DFT results

| Compound | Symmetry | Method | Remark | Formation energy [eV per atom] | expt. |
|---|---|---|---|---|---|
| InAl2Sc3N6 | C2/m | DFT (PBE) | doubtful: it includes the strain energy of another functional's geometry | -1.2 | - |
| MgSrI4 | R-3m | DFT (PBE) | doubtful: it includes the strain energy of another functional's geometry | -1.6 | - |
| Ni2Fe | Cmmm | DFT-LDA | doubtful: it includes the strain energy of another functional's geometry | 0.0 | - |
| TaMo3Se5Te3 | Pm | vdW-DF-cx | doubtful: it includes the strain energy of another functional's geometry | -0.5 | - |
| Al4KO6I | P6/mmm | DFT (PBEsol) | - | -2.2 | - |
| Zn3Cs2N2O | P6/mmm | DFT (PBE) | - | 0.0 | - |
| B2 AuMg | - | DFT (PBEsol) | - | -0.6 | - |
| TaPtSe4 | P2/m | rev-vdW-DF2 | - | -0.5 | - |
| Zr3HfN4 | C2/m | PET-MAD-S 1.6 (machine-learned potential) | - | -2.0 | - |
| Al2Se3 | P61 | DFT (PBEsol) | - | -0.8 | Al2Se3 (phase not stated): formation enthalpy = -135 kcal/mol (298 K) |
| TaZrS3Te | P3m1 | PBE+D3(BJ) | - | -1.1 | - |
| AgBGe | P63/mmc | DFT-LDA | - | 0.6 | - |
| Nb2PbCaO6 | P4/mmm | SevenNet-0 (machine-learned potential) | - | -2.3 | - |
| Ge3Si7 | R3m | DFT (PBEsol) | - | 0.0 | - |
| Hf4Sc2LiNaO12 | Pm | DFT (PBEsol) | - | -3.4 | - |
| Al3GaIn3P7 | R3m | PBE+D3 | doubtful: it includes the strain energy of another functional's geometry | -0.4 | - |